First-principles data

SG4 run on Pd5CuIn2 [Pbam], neutral Pd vacancy (site 3 of 3), 32-atom cell finished: density of electronic states g(E) within roughly 0.4 eV on either side of the Fermi level = 0.412 states/eV per atom
HSE run on YPt₂Si [Pnma], substitutional Ge impurity at the Si site, site fraction 1/8 finished: density of electronic states g(E) within roughly 0.4 eV on either side of the Fermi level = 0.290 states/eV per atom
optB88-vdW run on A15 Mo₃Ir, substitutional Ti impurity at the Mo site, site fraction 1/24 finished: density of electronic states g(E) within roughly 0.4 eV on either side of the Fermi level = 1.082 states/eV per atom
r²SCAN run on Ti₂In₂N [R3̄m] finished: density of electronic states g(E) within roughly 0.4 eV on either side of the Fermi level = 0.510 states/eV per atom
GGA-PBEsol run on CaPdIn₅ [P4/mmm], neutral In on the Ca site, periodic cell with 28 atoms finished: density of electronic states g(E) within roughly 0.4 eV on either side of the Fermi level = 0.386 states/eV per atom
r²SCAN run on Fe2Ru3CoAl6 [Amm2] finished: density of electronic states g(E) within roughly 0.4 eV on either side of the Fermi level = 0.406 states/eV per atom, spin polarisation of the electronic states near the Fermi level = -44.87 %, largest local magnetic moment (spin contribution) = 2.343 μ_B, excess enthalpy over a mechanical mixture of Cmmm Fe₅CoAl₆ and Cmmm Ru₅CoAl₆ = -27.27 meV per atom
LDA run on Hf₆Zr₂Mn [P6̄2m] finished: density of electronic states g(E) within roughly 0.4 eV on either side of the Fermi level = 1.175 states/eV per atom
HSE run on rock-salt ScSe [Fm-3m], I substituting for Se, 1 in 16 finished: density of electronic states g(E) within roughly 0.4 eV on either side of the Fermi level = 0.507 states/eV per atom
r²SCAN+SOC run on La8As4PSe3 [R-3m], neutral As vacancy (site 1 of 2), 32-atom cell finished: density of electronic states g(E) within roughly 0.4 eV on either side of the Fermi level = 0.458 states/eV per atom
r²SCAN+rVV10 run on Ti₃IrO [I4/mcm], substitutional In impurity at the Ir site, site fraction 1/8 finished: density of electronic states g(E) within roughly 0.4 eV on either side of the Fermi level = 0.792 states/eV per atom
HSE run on Ta₅NbC₆ [P3̄m1], neutral missing Nb atom, periodic cell with 48 atoms finished: density of electronic states g(E) within roughly 0.4 eV on either side of the Fermi level = 0.249 states/eV per atom
HSE run on RhPO5 [C2/c] finished: density of electronic states g(E) within roughly 0.4 eV on either side of the Fermi level = 0.162 states/eV per atom, spin polarisation of the electronic states near the Fermi level = -98.02 %, largest local magnetic moment (spin contribution) = 0.801 μ_B